Simulation summary

crystal; case; functional; remark; result
cubic TeZn; iridium replacing zinc, best-case growth conditions for incorporation, μ_Ir = 0 eV and μ_Zn = -0.56 eV with the elemental standard states as zero; r2SCAN+rVV10 with HSE06 band edges; "the defect may not keep this charge in a larger cell; not checked against measurements"; formation energy at the VBM for charge state -3 8.95 eV
H-terminated Ge(111) (one H per surface Ge atom); "etch step (*Ge)2Ge(OH)2 + H2O(g) + NH3(g) → (*Ge)Ge(OH)3 + *GeH + NH3(g) (H2O breaking the Ge-Ge back bond, with NH3 as the proton's relay; once the site has reacted with 1 H2O), 1.25 nm² surface cell"; r2SCAN+rVV10; its k-points omit Γ, so the gap may be too wide; "HOMO level of the slab before the etch step (E_vac = 0) -4.83 eV; LUMO level of the slab before the etch step (E_vac = 0) -3.28 eV; highest occupied energy level of the slab relative to vacuum after the reaction step and removal of any gaseous product -4.75 eV; lowest unoccupied energy level of the slab relative to vacuum after the reaction step and removal of any gaseous product -3.22 eV"
supported Rh_3 cluster on bare hex-La2O3(0001); unreacted with the surface; r2SCAN+rVV10; this method missed its lab check; energy of the heaped or upright form relative to the flat-lying form 1.04 eV
the reaction Ru(acac)2(CO)2* → Ru(CH3C(O)CC(CH3)O)(acac)(CO)2* + H* on Al-terminated RuAl(100) precovered with 4.3 C2H5 per nm²; 1.61 nm² cell, acac: acetylacetonate; harmonic transition-state theory on RPBE//rev-vdW-DF2; "may be too fast, as any rise to the separated fragments isn't counted; the reactant is unbound in this method, so this means little"; "log10 of the forward rate coefficient in s⁻¹ at 200 °C 8.8; log10 of the forward rate coefficient in s⁻¹ at 300 °C 9.6; log10 of the forward rate coefficient in s⁻¹ at 400 °C 10.1"